1. Pb3HgSeTe3 (Amm2, no. 38), (010) surface plane, 18.2 Å slab: DFT (PBEsol) surface energy σ 0.36 J/m^2
2. CoB (cobalt monoboride) (Pnma, no. 62), (100) surface plane, 12.7 Å slab: rVV10 (remark: doubtful: it includes the strain energy of another functional's geometry) surface energy σ 3.23 J/m^2
3. C14 Be2Fe (P6_3/mmc, no. 194), (10-10) surface plane, 3.6 Å slab: DFT (PBEsol) surface energy σ 3.19 J/m^2
4. Au3In (Pmmn), (100) surface, 7.1 Å film: DFT (r2SCAN) (remark: doubtful: it includes the strain energy of another functional's geometry) surface energy σ 0.68 J/m^2
5. HfTa2Si6 (C222, no. 21), (001) surface plane, 19.9 Å slab: DFT (PBEsol) surface energy σ 2.61 J/m^2
6. FeMoSi2 (P2_1, no. 4), (001) surface plane, 9.4 Å slab: DFT (PBE) (remark: doubtful: it includes the strain energy of another functional's geometry) surface energy σ 2.37 J/m^2
7. InGa2P2As (Imm2, no. 44), (100) surface plane, 6.1 Å slab: DFT (PBEsol) (remark: doubtful: it includes the strain energy of another functional's geometry) surface energy σ 0.76 J/m^2
8. Cu3Al4 (C2/m, no. 12), (100) surface plane, 8.8 Å slab: PET-MAD-S 1.6 (machine-learned potential) surface energy σ 1.10 J/m^2
9. CdMnTe2 (P3m1, no. 156), (11-20) surface plane, 6.8 Å slab: MACE-MPA-0 (machine-learned potential) (remark: not the ground state) surface energy σ 0.25 J/m^2
10. Zn3S2Se (P3m1, no. 156), (11-20) surface plane, 3.9 Å slab: DFT (PBE) (remark: doubtful: it includes the strain energy of another functional's geometry) surface energy σ 0.27 J/m^2
11. chalcopyrite CuInS2 (I-42d), (110) surface, 5.9 Å film: PBE+D3 (remark: doubtful: it includes the strain energy of another functional's geometry) surface energy σ 0.66 J/m^2
12. PdSe2 (palladium diselenide) (Pa-3, no. 205), (001) surface plane, 6.2 Å slab: DFT (r2SCAN) (remark: doubtful: it includes the strain energy of another functional's geometry) surface energy σ 0.26 J/m^2
13. PtAu (P-6m2, no. 187), (11-20) surface plane, 9.7 Å slab: DFT (PBE) (remark: doubtful: it includes the strain energy of another functional's geometry) surface energy σ 1.37 J/m^2
14. Ca2AgGe (Amm2), (010) surface, 7.7 Å film: DFT (PBEsol) surface energy σ 0.80 J/m^2
15. MnFePtCo (P4mm), (110) surface, 4.1 Å film: DFT (PBE) surface energy σ 1.81 J/m^2
16. alpha-zirconium monosilicide (Pnma, no. 62), (010) surface plane, 7.5 Å slab: PET-OMAD-S (machine-learned potential) surface energy σ 1.98 J/m^2
17. WSiGe (Pmmn, no. 59), (010) surface plane, 12.1 Å slab: MACE-MPA-0 (machine-learned potential) surface energy σ 1.66 J/m^2
18. MgTe (magnesium telluride) (F-43m, no. 216), (110) surface plane, 11.5 Å slab: PBEsol+SOC (remark: doubtful: it includes the strain energy of another functional's geometry) surface energy σ 0.36 J/m^2
19. ordered In0.5Ga0.5As (Pmn2_1, no. 31), (100) surface plane, 8.3 Å slab: DFT (r2SCAN) surface energy σ 0.51 J/m^2
20. SiO2 (silicon(IV) oxide) (Cc, no. 9), (010) surface plane, 13.1 Å slab: MACE-MPA-0 (machine-learned potential) surface energy σ 1.69 J/m^2 [expt.: SiO2 (phase not stated): mean surface energy = 0.287 J/m² (surface free energy in vacuo)]
21. SiC (carborundum) (P6_3/mmc, no. 194), (10-10) surface plane, 5.0 Å slab: PET-OMat-S (machine-learned potential) surface energy σ 2.37 J/m^2 [expt.: SiC (hexagonal, P63mc): mean surface energy = 3 J/m²]
22. ordered Sb2Se1.5Te1.5 (C2/m, no. 12), (010) surface plane, 8.3 Å slab: DFT (LDA) (remark: doubtful: it includes the strain energy of another functional's geometry) surface energy σ 0.45 J/m^2
23. zinc-blende tantalum(IV) carbide, (110) surface plane, 6.8 Å slab: r²SCAN+rVV10 (remark: doubtful: it includes the strain energy of another functional's geometry) surface energy σ 2.55 J/m^2 [expt.: TaC (phase not stated): mean surface energy = 1.29 J/m² (1373 K)]
24. TaNbCN (R3m, no. 160), (11-20) surface plane, 4.7 Å slab: DFT (PBEsol) surface energy σ 3.11 J/m^2